Sc4AuZnC2 (space group P-6m2) by r2SCAN => interband ε2 (0.5 eV) 35, interband ε2 (0.75 eV) 41, interband ε2 (1 eV) 21, interband ε2 (1.25 eV) 14, interband ε2 (1.5 eV) 9.8, interband ε2 (2 eV) 18
C12H16CoN2O8 (space group Imm2) by r2SCAN+rVV10 => largest spin moment within a sphere 2.62 μB
C8H8Cu2N8 (space group P2_1/c) by r2SCAN+rVV10 => elastic constant (C44) 13.4 GPa, elastic constant (C55) 26.7 GPa, elastic constant (C66) 9.6 GPa, elastic constant (C15) 20.9 GPa, elastic constant (C25) -4.6 GPa, elastic constant (C35) 16.2 GPa
Ba8MgZn2 (space group C2/m) by r2SCAN => log moment slope with log volume 2.01, hydrostatic bulk modulus 11.1 GPa
Y3RhPt2 (space group Cmmm) by r2SCAN => interband ε2 (3 eV) 6.0, interband ε2 (5 eV) 11
RbBa3SbO6 (space group R-3c) by r2SCAN => field gradient Vzz (Rb) -19.5 ×10²¹ V/m², field gradient's asymmetry (Rb) 0.00, quadrupole coupling size (Rb) 62.8 MHz, highest NQR line (Rb) 31.4 MHz, field gradient Vzz (Ba) -19.8 ×10²¹ V/m², field gradient's asymmetry (Ba) 0.01
VMnP (space group P-62m) by r2SCAN => interband ε2 (3 eV) 14, interband ε2 (5 eV) 7.9
ordered GeTe0.8S0.2 (space group Imm2) by HSE06 => theoretical least direct gap 0.69 eV, theoretical band gap with spin-orbit coupling 0.47 eV, theoretical least direct gap with spin-orbit coupling 0.60 eV
ScMg3Pt12 (space group P4/mmm) by r2SCAN => theoretical band gap with spin-orbit coupling 0.00 eV
KHoP4O12 (space group C2/c) by r2SCAN shifted to the HSE06 gap (remark: 4f levels left out) => onset of direct absorption at 1 per μm 8.27 eV, theoretical onset above band gap 0.80 eV, onset of direct absorption at 10 per μm 9.03 eV, direct absorption at 589 nm 0.00 per μm, efficiency of an ideal solar cell 0.5 μm thick by direct absorption 0.0 %
C10H14Cl6Ga2S2 (space group C2/c) by r2SCAN+rVV10 => theoretical band gap 4.2 eV
Ca3AlN (space group Pm-3m) by r2SCAN => reflectance (450 nm) 18 %, reflectance (550 nm) 21 %, reflectance (633 nm) 29 %, reflectance (650 nm) 29 %